Computed values

r²SCAN+rVV10 run on α-cristobalite SiO2(101) with 4.9 single silanols per nm², W atom (in Cl3HW; bonded to H and 3 Cl, and to 2 O of the surface) of the adsorbed product of the step O-WCl4* + AlHMe2 → O-WHCl3* + AlMe2Cl (earlier: WCl5 binds at O-H and loses Cl as HCl), coverage 0.61 per nm² (remark: the product may have lower forms) finished: bond length W-H = 1.67 Å, shortest bond length W-Cl = 2.27 Å, longest bond length W-Cl = 2.35 Å, shortest bond length W-O (to the surface) = 1.85 Å, longest bond length W-O (to the surface) = 2.52 Å, height above the adsorbate-free surface's top heavy atom = 1.3 Å
optB88-vdW//rev-vdW-DF2 run on reaction Rh(C2H4)2(Cp)* → Rh(C2H4)(Cp)* + C2H4* on Rh(111) precovered with 5.1 O per nm², slab area 1.57 × 10⁻¹⁴ cm² per cell (remark: the same calculation in rev-vdW-DF2 missed its lab check on clean surfaces' barriers; any barrier to entering the layer is left out; only an estimate, as no saddle converged) finished: energy of the transition state relative to the gas-phase reactant = -0.02 eV
rev-vdW-DF2 run on c-C(O)CCCHCHCH/Ir(100) finished: shortest bond from adsorbate O to surface Ir = 2.13 Å, shortest bond from adsorbate C to surface Ir = 2.00 Å, O-C bond length within the adsorbate = 1.34 Å, longest C-C bond length within the adsorbate = 1.47 Å
HSE06 (partly with r²SCAN force constants) + T-matrix and Boltzmann transport run on alpha-gallium sesquioxide (R-3c, #167), point defect Zn_Ga, q = +1, S = 2/2, without phonon–carrier scattering, orientational average (remark: the same calculation in r2SCAN missed its lab check on dopants that give free carriers; the defect's scattering is probably a little low; leaves out scattering by the defect's spin or reorientation; the change in the bonds probably reaches beyond the atoms calculated) finished: lattice thermal conductivity at 300 K (1e17 defects/cm³) = 14.7 W/(m K), lattice thermal conductivity at 300 K (1e18 defects/cm³) = 14.7 W/(m K), lattice thermal conductivity at 300 K (1e19 defects/cm³) = 14.4 W/(m K), lattice thermal conductivity at 300 K (1e20 defects/cm³) = 12.6 W/(m K), lattice thermal conductivity at 300 K (1e21 defects/cm³) = 7.46 W/(m K)
DD-PBE0 on HSE06 geometries run on α-aluminum(III) oxide (R-3c, #167), point defect Mn_Al, q = +1, S = 3/2, approximately C3 symmetry finished: net spin on all the Al atoms = 0.03 electrons, net spin on all the Mn atoms = 2.99 electrons, net spin on all the O atoms = -0.02 electrons
r²SCAN+rVV10//rev-vdW-DF2 run on MoOF4* + Al* → MoOF3* + AlF* on Mo(110) predosed to 14.3 Al per nm², slab area 1.12 × 10⁻¹⁴ cm² per cell (remark: the same calculation in rev-vdW-DF2 missed its lab check on clean surfaces' barriers; the saddle has no imaginary mode on a rigid slab) finished: energy of the transition state less that on the clean surface, both relative to the gas = 1.11 eV
LDA run on polar orthorhombic (Pca21) HfO2 with Y on 6.25% of the cation sites and compensating vacancies on 1.56% of the O sites, biaxially strained (0%) (001) film, single Hf30Y2O63 SQS, coherent polarization reversal, O-crossing path through Pbcm (cation planes traversed) (remark: the same calculation in r2SCAN+rVV10 missed its lab check; real films switch at far lower fields) finished: intrinsic coercive field from the path's steepest slope (forward) = 19.4 MV/cm, intrinsic coercive field from the path's steepest slope (backward) = 19.1 MV/cm
HSE06 run on interstitial H defect in the near-interface region of a HfO2/SiO2/Si0.75Ge0.25(001) stack with the Si0.75Ge0.25 strained to match Si, 0.6 Å into the Si0.75Ge0.25 from interface 1, the upper (001) face of Si0.75Ge0.25 against SiO2, bonded to 2 Si at charge +1, bonded to 1 Si at charge -1 (remark: one site in one model; a metastable level; this method missed its lab check) finished: transition level above valence band of Si0.75Ge0.25 (+1/0) = 0.73 eV, transition level below conduction band of Si0.75Ge0.25 (+1/0) = 0.18 eV, transition level above valence band of amorphous SiO2 (+1/0) = 4.95 eV, transition level below conduction band of amorphous SiO2 (+1/0) = 2.52 eV, transition level above valence band of amorphous HfO2 (+1/0) = 4.19 eV, transition level below conduction band of amorphous HfO2 (+1/0) = 1.37 eV
ωB97M-V/C-PCM//B3LYP-D4 with no outer waters run on substitution step from [TeO(OH)2(H2O)] + C2H2O4 to [Te(C2HO4)(OH)3] + H2O in water, ligand, in any protonation state: oxalate (remark: not checked against measurements, and ωB97M-V/SMD's mean absolute error on binding constants is 9.3 log units) finished: log10 of the equilibrium constant at 25 °C = 4.8
HISS run on interstitial O near the orthorhombic HfO2(100)/amorphous SiO2 interface, 1.2 Å deep in the amorphous SiO2 measured from interface #1, number of bonds: 2 to O for charge +2 e, 1 to Hf and 1 to Si for charge -2 e (remark: one site in one model; includes a wider rearrangement of the stack; the defect moves or rebonds away from this site; its depth differs with its charge; the same calculation in HSE06 missed its lab check) finished: effective correlation energy U (charge +1) = 1.10 eV, effective correlation energy U (charge 0) = 0.96 eV
PBEsol on HSE06 geometries run on anatase titanium(IV) oxide, N_O–Y_Ti complex, charge +1, spin 1/2, about Cs symmetry, nucleus: O with 3 Ti at 1.91 to 1.99 Å, 2.7 Å from the atom with the most spin, mean of 2 alike (remark: the sign means little, as η is near 1) finished: quadrupole coupling eQVzz/h of ¹⁷O = -0.67 MHz
r2SCAN run on amorphous gallium-zinc oxide (1:5 Ga:Zn), Zn atom (bonded to 4 O; 2.65 Å from the defect) at an O vacancy (charge +2; the missing O was bonded to 5 Zn; nearest metals Zn at 2.3 Å, Zn at 2.3 Å, Zn at 2.4 Å, Zn at 2.6 Å and Zn at 2.7 Å) (remark: not checked against measurements; a learned potential made the glass; includes a lasting rearrangement of the glass; without the cell's charged background, about 0.2 eV higher per unit of positive charge; with the core hole its sign may differ) finished: initial-state Zn 1s binding-energy shift (relative to its element's mean in the defect-free film) = -0.04 eV, initial-state Zn 1s binding-energy shift (relative to the same atom without the defect) = -0.56 eV
r²SCAN with HSE06 band edges run on Zn4SeS3 (P-43m, #215), point defect Ga_Zn, ordered alloy, elemental reference states for all atomic chemical potentials (remark: not checked against measurements) finished: formation energy with Fermi level in mid gap = 0.43 eV, most stable charge with Fermi level in mid gap = 1 e
r2SCAN run on 4H-carborundum, N_C–Si_C complex, 4H polytype, charge -1, Cs symmetry, atom: the defect's N, with 4 Si as neighbours (remark: the structure may be metastable in r2SCAN; may depend on the cell's size and k-points) finished: on-site force constant (stiffest axis, with all other atoms held) = 27.8 eV/Å², on-site force constant (middle axis, with all other atoms held) = 15.9 eV/Å², on-site force constant (softest axis, with all other atoms held) = 7.73 eV/Å²
r²SCAN on HSE06 geometries run on diamond cubic elemental silicon, Au_Si–Bi_Si complex, charge +1, spin 3/2, about C3v symmetry, nucleus: Au with 3 Si at 2.41 Å and 1 Bi at 2.75 Å, part of the defect and with the most spin (remark: the ground state is unsure) finished: net spin on the atom (in its Voronoi cell) = 0.424 electrons
RPBE run on Co diffusion along the Σ5(210)[001] STGB in fcc Cu (remark: the same calculation in r2SCAN missed its lab check) finished: energy of the substitutional Co above the most stable state of Co there = 0.00 eV, energy of the pair of substitutional Co and a vacancy on Cu sites above the most stable state of Co there = 0.45 eV, energy of the Co interstitial or interstitialcy above the most stable state of Co there = 0.30 eV
r2SCAN run on Si dangling bond (backed by two O and one Si) with P in place of the Si near the interface of SiO2 on Si(111), 1.4 Å into the a-SiO2 from interface 1 (remark: one site in one model; one charge is only metastable; the same calculation in HSE06 missed its lab check) finished: transition level above valence band of Si (0/-1) = 2.05 eV
r²SCAN on HSE06 geometries run on wurtzite gallium mononitride, F_N–Mn_Ga complex, charge -1, spin 5/2, about C1 symmetry, nucleus: Ga with 4 N at 1.91 to 1.97 Å, 3.15 Å from the atom with the most spin finished: quadrupole coupling eQVzz/h of ⁶⁹Ga = -10.0 MHz, net spin on the atom (in its Voronoi cell) = 0.012 electrons
HSE06 ΔSCF on r²SCAN+rVV10 geometries run on hydroxylated monoclinic HfO2 (001) facet with 7.6 μ-OH groups per nm², Hf atom (in C11H24HfN3; bonded to 3 N and 5 C, and to O of the surface) of reacted HfCp(NMe2)3 (turned into C11H24HfN3 (with H from the slab, on Hf and O)), surface concentration Γ = 0.95 nm⁻² (remark: not checked against measurements; other products may be lower; less sure for a transition metal in a compound) finished: core-level Hf 4f7/2 binding-energy shift (relative to Hf bonded to 3 N and 5 C in gaseous HfCp(NMe2)3) = 1.44 eV
r2SCAN run on a-InGaZnO (In:Ga:Zn = 1:4:1), Ga atom (bonded to 5 O; 3.40 Å from the defect) at an O vacancy holding two H (charge 0; as two H on metals; the missing O was bonded to 3 Ga and 1 Zn; nearest metals Ga at 1.7 Å, Ga at 2.0 Å, Ga at 2.4 Å, Zn at 2.7 Å and Ga at 3.5 Å) (remark: not checked against measurements; a learned potential made the glass; with the core hole its sign may differ) finished: initial-state Ga 1s binding-energy shift (relative to its element's mean in the defect-free film) = -0.20 eV, initial-state Ga 1s binding-energy shift (relative to the same atom without the defect) = 0.04 eV
B2GP-PLYP-D3(BJ)//ωB97X-D3(BJ) run on gas-phase dissociative ionization e⁻ + Zr(OMe)3(OSiMe3) → Zr(OMe)2(OSiMe3) + OCH3⁺ (rearranged) + 2 e⁻ (remark: not checked against measurements) finished: thermochemical threshold energy at 0 K = 12.14 eV
rev-vdW-DF2 run on Ge(100)-(2×1), with one SH and one H on each dimer, and every SH on the same side of the row, band of the Ge-S stretch of S bonded to Ge and Hf (mixed with the Hf-S stretch of S bonded to Ge and Hf; one mode per cell) at the reacting site after the step S-H* + Hf(NMe2)4 → S-Hf(NMe2)3* + HNMe2, 1.3 nm² cell (remark: not checked against measurements; the product may have lower forms) finished: infrared intensity (per cell, field normal to the surface) = 41 km/mol
RPBE on r²SCAN geometries run on V2AlC (P63/mmc), Cr migration by the vacancy mechanism, on Al's site, paired with a vacancy of Al (remark: the same calculation in r2SCAN missed its lab check; diffusion in real samples may be far faster) finished: activation energy of diffusion with equilibrium vacancies (against bulk Al) = 3.65 eV
r2SCAN run on a-InGaZnO (In:Ga:Zn = 10:1:1), O atom (bonded to 4 In; 3.23 Å from the defect) at an O vacancy holding two H (charge 0; as two H on metals; the missing O was bonded to 3 In and 1 Ga; nearest metals Ga at 1.8 Å, In at 2.3 Å, In at 2.4 Å, In at 2.5 Å and In at 3.6 Å) (remark: not checked against measurements; a learned potential made the glass; includes a lasting rearrangement of the glass; with the core hole its sign may differ) finished: initial-state O 1s binding-energy shift (relative to its element's mean in the defect-free film) = 0.15 eV, initial-state O 1s binding-energy shift (relative to the same atom without the defect) = 0.19 eV
LDA run on polar orthorhombic (Pca21) Hf0.5Zr0.5O2 with Sr on 6.25% of the cation sites and compensating vacancies on 3.12% of the O sites, (001) film at +2% biaxial strain, one quasi-random Hf15Zr15Sr2O62 cell, single domain, axis 1 the long one and 3 along the polarization as counted from fluorite (remark: not checked against measurements) finished: piezoelectric constant e33 = -2.00 C/m², piezoelectric constant e31 = -1.78 C/m², piezoelectric constant e32 = -1.85 C/m², piezoelectric constant e15 = -0.42 C/m², piezoelectric constant e24 = 0.45 C/m²
PBE0-D3(BJ)/SMD//B3LYP-D4 with no outer waters run on aqueous conversion of [WO3(C6H5O3)(OH)]²⁻ (distorted octahedral, singlet, ligand bound by 1 carbonyl O and 1 phenolic O) to [WO2(C6H5O3)(OH)3]²⁻ (octahedral, singlet, ligand bound by 1 phenolic O), balanced by liquid water; ligand, in any protonation state: maltolate (remark: not checked against measurements) finished: standard Gibbs energy change at 25 °C = 25.8 kJ/mol
r2SCAN run on pentatitanium trisilicide (Ti5Si3) (P6_3/mcm, #193), S_i diffusion (remark: not checked against measurements; a lower path may have been missed) finished: migration barrier for diffusion along [001] (without zero-point energy) = 3.38 eV, migration barrier for diffusion along [001] (with zero-point energy) = 3.36 eV
PBEsol at r²SCAN's lattice run on zinc-blende cadmium(II) telluride (F-43m, #216), In_Cd–H_i complex, charge 0, C3v symmetry, local vibrational mode: the 2nd highest of 3, a bend or wag of H across its bond to In, 2-fold degenerate finished: harmonic wavenumber (64-site cell, one k-point) = 514 cm-1
r2SCAN run on TiAlN2 (I4_1/amd, #141), carbon trapped by the aluminum vacancy, C adjacent to 1 N, with N of the host shifted off the regular lattice sites finished: vibrational energy ħω of C in the fixed host (lowest of three modes) = 37 meV, vibrational energy ħω of C in the fixed host (middle of three modes) = 64 meV, vibrational energy ħω of C in the fixed host (highest of three modes) = 182 meV
HISS + transition-state theory with r²SCAN prefactors run on vacant O site in low-density amorphous InGaZnO4 (mass density 5.53 g/cm³), 168-atom model no. 1 (remark: a learned potential made the glass; not checked against measurements) finished: log10 of the diffusivity's Arrhenius prefactor in cm²/s (charge +2, 100 to 400 °C) = -1.0
r²SCAN+rVV10 on rev-vdW-DF2 geometries run on hydroxylated wurtzite ZnO(0001), with 5.6 bridging OH per nm², ordered monolayer of the aminosilane C22H49NSi (O-H* + R-SiMe2(NMe2) → O-SiMe2R* + HNMe2, R = octadecyl) (remark: not checked against measurements; the polar slab has an unscreened field; a small difference, which magnifies errors) finished: reaction energy per added molecule (on going from 2.22 to 2.77 per nm², negative if favourable) = -2.6 eV
r2SCAN run on In2O3 in the amorphous phase, In atom (bonded to 5 O; to 6 O without the defect; 2.66 Å from the defect) at an O vacancy (charge 0; the missing O was bonded to 4 In; nearest metals In at 1.7 Å, In at 2.0 Å, In at 2.3 Å, In at 2.7 Å and In at 3.4 Å) (remark: not checked against measurements; a learned potential made the glass; with the core hole its sign may differ) finished: initial-state In 1s binding-energy shift (relative to its element's mean in the defect-free film) = 0.27 eV, initial-state In 1s binding-energy shift (relative to the same atom without the defect) = 0.03 eV